DFT results

* RaSr2Se3 in P-3m1, #164, (11-20) biaxial strain, ε = +2%: r²SCAN+D3(BJ)-ATM static permittivity 11.7
* InGa2P3 in Cmc2_1, #36, (100) biaxial strain, ε = +1.2%: r2SCAN static permittivity 11.9
* MgCd2S3 in P3m1, #156, (0001) biaxial strain, ε = -2%: PBEsol static permittivity 8.3
* barium divanadate in C2/m, #12: PBEsol static permittivity 10.0; vs experiment: Ba2V2O7 (P-1): static permittivity = 7 (ceramic, microwave frequency)